Os-Al compound Os2Al3 [I4/mmm], Os monovacancy
functional: PBEsol + dilute-defect thermodynamics
remark: not checked against measurements
low-temperature effective formation energy at exact stoichiometry: 1.83 eV

rhodium aluminide [Pm-3m], Al monovacancy
functional: PBEsol + dilute-defect thermodynamics
remark: not checked against measurements
low-temperature effective formation energy at exact stoichiometry: 0.92 eV

Al2Ti [Cmmm], Al vacancy, the 2b Al site, with the a axis shorter than b
functional: RPBE + dilute-defect thermodynamics
remark: not checked against measurements
low-temperature effective formation energy at exact stoichiometry: 1.57 eV

dipalladium silicide [P-62m], Si monovacancy, Wyckoff position 1b (Si)
functional: RPBE + dilute-defect thermodynamics
remark: not checked against measurements; the crystal distorts easily, so it may depend on the cell
low-temperature effective formation energy at exact stoichiometry: 1.60 eV

moly disilicide [I4/mmm], Si monovacancy
functional: RPBE + dilute-defect thermodynamics
remark: not checked against measurements; may not be converged with the cell's size
low-temperature effective formation energy at exact stoichiometry: 2.17 eV

Al3Sc [Pm-3m], interstitial Sc, having pushed one Al off its site
functional: PBEsol + dilute-defect thermodynamics
remark: not checked against measurements; may not be converged with the cell's size
low-temperature effective formation energy at exact stoichiometry: 4.54 eV

Pt-Al compound Pt2Al3 [P-3m1], Pt self-interstitial
functional: PBEsol + dilute-defect thermodynamics
remark: not checked against measurements
low-temperature effective formation energy at exact stoichiometry: 1.24 eV

Ni-Al compound Ni5Al3 [Cmmm], Al monovacancy, the Al 4j position (a < b)
functional: RPBE + dilute-defect thermodynamics
remark: not checked against measurements
low-temperature effective formation energy at exact stoichiometry: 1.77 eV

platinum dialuminide [Fm-3m], Pt self-interstitial
functional: PBEsol + dilute-defect thermodynamics
remark: not checked against measurements
low-temperature effective formation energy at exact stoichiometry: 0.40 eV

calcium disilicide [R-3m], Si self-interstitial
functional: RPBE + dilute-defect thermodynamics
remark: not checked against measurements
low-temperature effective formation energy at exact stoichiometry: 2.09 eV

tungsten silicide [I4/mmm], W-on-Si antisite defect
functional: PBEsol + dilute-defect thermodynamics
remark: not checked against measurements
low-temperature effective formation energy at exact stoichiometry: 4.85 eV

Cu3Al [Pmmn], Al on Cu's site, the 4e Cu site, with the a axis shorter than b
functional: r²SCAN + dilute-defect thermodynamics
remark: not checked against measurements
low-temperature effective formation energy at exact stoichiometry: 0.37 eV

Al-Mo compound Al5Mo [R-3c], Al self-interstitial
functional: r²SCAN + dilute-defect thermodynamics
remark: not checked against measurements; a host atom left its site as it relaxed; may depend on the cell's size
low-temperature effective formation energy at exact stoichiometry: 4.68 eV

Pd-Al compound PdAl [P213], Pd self-interstitial
functional: PBEsol + dilute-defect thermodynamics
remark: not checked against measurements
low-temperature effective formation energy at exact stoichiometry: 3.62 eV

scandium monosilicide [Cmcm], Sc self-interstitial
functional: PBEsol + dilute-defect thermodynamics
remark: not checked against measurements
low-temperature effective formation energy at exact stoichiometry: 5.48 eV

ruthenium monoaluminide [Pm-3m], Ru monovacancy
functional: PBEsol + dilute-defect thermodynamics
remark: not checked against measurements
low-temperature effective formation energy at exact stoichiometry: 1.57 eV

zirconium trialuminide [I4/mmm], Zr-on-Al antisite defect, Al 4c site, D0_23 structure
functional: r²SCAN + dilute-defect thermodynamics
remark: not checked against measurements
low-temperature effective formation energy at exact stoichiometry: 2.88 eV

TiSi2 [Cmcm], Si vacancy, the 4c Si site whose nearest neighbor is Si at 2.51 Å
functional: RPBE + dilute-defect thermodynamics
remark: not checked against measurements
low-temperature effective formation energy at exact stoichiometry: 1.05 eV

Al-Ca compound Al2Ca [Fd-3m], Ca self-interstitial, forcing a single Al atom off its regular site
functional: RPBE + dilute-defect thermodynamics
remark: not checked against measurements
low-temperature effective formation energy at exact stoichiometry: 3.98 eV

Zr2Si [I4/mcm], Zr vacancy
functional: PBEsol + dilute-defect thermodynamics
remark: not checked against measurements; it's magnetic in only some functionals
low-temperature effective formation energy at exact stoichiometry: 3.87 eV

pentamolybdenum trisilicide [I4/mcm], Si monovacancy, Wyckoff position 4a of Si
functional: r²SCAN + dilute-defect thermodynamics
remark: not checked against measurements
low-temperature effective formation energy at exact stoichiometry: 1.56 eV

RhSi [Pnma], Rh vacancy
functional: PBEsol + dilute-defect thermodynamics
remark: not checked against measurements
low-temperature effective formation energy at exact stoichiometry: 2.21 eV

cobalt monosilicide [P213], Co self-interstitial
functional: PBEsol + dilute-defect thermodynamics
remark: not checked against measurements
low-temperature effective formation energy at exact stoichiometry: 4.72 eV

Au-Al compound AuAl [P21/m], Au monovacancy, 2e Au site with nearest neighbour Al at 2.59 Å (β = 92°)
functional: PBEsol + dilute-defect thermodynamics
remark: not checked against measurements
low-temperature effective formation energy at exact stoichiometry: 0.88 eV